At the r2SCAN level, ruthenium-99 Mössbauer spectra of InAlRuO6 (#163) shows a Ru Mössbauer shift δ (w.r.t. Ru metal) of 0.28 mm/s, an electric quadrupole interaction parameter eQV_zz for ruthenium of 0.24 mm/s, a principal EFG component V_zz at the Ru site of 3.14 ×10²¹ V/m² and an asymmetry parameter of the electric field gradient at Ru of 0.00.
At the r2SCAN level, the 99Ru Mössbauer spectrum of Ru2NbIn (Fm-3m) shows a Ru Mössbauer shift δ (w.r.t. Ru metal) of -0.43 mm/s and an electric quadrupole interaction parameter eQV_zz for ruthenium of 0.00 mm/s.
At the r2SCAN level, the 99Ru Mössbauer spectrum of MnRuAs2 (Pmn21) shows a Ru Mössbauer shift δ (w.r.t. Ru metal) of -0.52 mm/s, an electric quadrupole interaction parameter eQV_zz for ruthenium of 0.15 mm/s, a principal EFG component V_zz at the Ru site of 1.88 ×10²¹ V/m² and an asymmetry parameter of the electric field gradient at Ru of 0.61.
At the r2SCAN level, ruthenium-99 Mössbauer spectra of Ru2PdZn9 (#123) shows a Ru Mössbauer shift δ (w.r.t. Ru metal) of -0.70 mm/s, an electric quadrupole interaction parameter eQV_zz for ruthenium of -0.10 mm/s, a principal EFG component V_zz at the Ru site of -1.25 ×10²¹ V/m² and an asymmetry parameter of the electric field gradient at Ru of 0.00.
At the r2SCAN level, ruthenium-99 Mössbauer spectra of Zr3Co2Ru (#65) shows a Ru Mössbauer shift δ (w.r.t. Ru metal) of 0.11 mm/s, an electric quadrupole interaction parameter eQV_zz for ruthenium of -0.10 mm/s, a principal EFG component V_zz at the Ru site of -1.35 ×10²¹ V/m² and an asymmetry parameter of the electric field gradient at Ru of 0.83.
At the r2SCAN level, ruthenium-99 Mössbauer spectra of Ce2RuZn4 (#129) shows a Ru Mössbauer shift δ (w.r.t. Ru metal) of -0.40 mm/s, an electric quadrupole interaction parameter eQV_zz for ruthenium of 1.66 mm/s, a principal EFG component V_zz at the Ru site of 21.4 ×10²¹ V/m² and an asymmetry parameter of the electric field gradient at Ru of 0.01.
According to r2SCAN, ruthenium-99 Mössbauer spectra of ZrNb2Ru (#71) has a Ru Mössbauer shift δ (w.r.t. Ru metal) of 0.00 mm/s, an electric quadrupole interaction parameter eQV_zz for ruthenium of -0.38 mm/s, a principal EFG component V_zz at the Ru site of -4.87 ×10²¹ V/m² and an asymmetry parameter of the electric field gradient at Ru of 0.73.
According to r2SCAN, the 99Ru Mössbauer spectrum of SrLaMgRuO6 (Pc) has a Ru Mössbauer shift δ (w.r.t. Ru metal) of 0.08 mm/s, an electric quadrupole interaction parameter eQV_zz for ruthenium of -0.04 mm/s, a principal EFG component V_zz at the Ru site of -0.51 ×10²¹ V/m² and an asymmetry parameter of the electric field gradient at Ru of 0.56.